Simulation summary

| Formula | Symmetry | Case | Theory | Remark | Result |
|---|---|---|---|---|---|
| ZnAsS3 | C2/m | - | HSE06+D3(BJ) | - | lowest optical phonon frequency at Γ (imaginary shown as negative) 52.88 cm^-1 |
| Hf<sub>2</sub>PtS<sub>5</sub>Se | #156 | - | PET-MAD-S 1.6+D3(BJ) (machine-learned potential) | - | lowest optical phonon frequency at Γ (imaginary shown as negative) 21.44 cm^-1 |
| Mo<sub>2</sub>SiGe<sub>3</sub> | #8 | - | DFT-PBEsol | - | polycrystalline shear modulus in the Voigt-Reuss-Hill approximation 156.8 GPa; modulus of elasticity (Hill average) 368.4 GPa; ħω_p (directional average) 2.409 eV; bulk resistivity × MFP, directional mean 45.03 10⁻¹⁶ Ω m²; ν<sub>H</sub> 0.175; longitudinal sound velocity v<sub>l</sub> (polycrystalline) 6.886 km/s |
| Ca<sub>2</sub>BiSbO<sub>6</sub> | #148 | - | MACE-MPA-0 (machine-learned potential) | - | E<sub>form</sub> -2.22 eV/atom |
| LuCoPO | #129 | under biaxial strain of +1.5% in the (001) plane | r2SCAN+SOC | - | magnetic moment per atom 0.14 μ_B/atom |
| YScZnAg | #216 | - | DFT (LDA) | - | D(E) averaged from about 0.2 eV below to about 0.2 eV above E<sub>F</sub> 0.971 states/eV per atom; mean Fermi speed 3.202 10⁵ m/s |
| Ga<sub>3</sub>AlSbAs<sub>3</sub> | #38 | - | DD-r2SCANH | - | calculated electronic band gap 1.08 eV |
| TiCo2Pt | P4/mmm | -2.25% biaxial strain in the (001) plane, other dimensions held | EAM (force field) | doubtful: it relaxed to a cell whose proportions differ from the given one's by over 8% | E<sub>strain</sub> 18.69 meV per atom; mean in-plane stress (negative in compression) -10.41 GPa |